HSEsol predicts that SnGeC$_{2}$ (P3m1) has a calculated widest gap near the Fermi level of 2.248 eV and a calculated gap between filled and empty levels of 2.248 eV.
rev-vdW-DF2 predicts that a sheet of Sn2SSe (Amm2) (2 layers) has a mean distance to the nearest neighbour of 2.658 Å, a height between the outermost atoms of 8.641 Å and a mean spacing of the layers of 5.793 Å.
DFT-PBE gives TiNbCN (P4/mmm) (remark: without LO-TO splitting) a top optical phonon of 583 cm-1.
DFT-PBEsol gives a neutral $\mathrm{O_{i}}$ center in TiAl$_{2}$ (Cmmm) (periodic cell with 36 atoms) a largest shift of a host atom of 0.261 Å.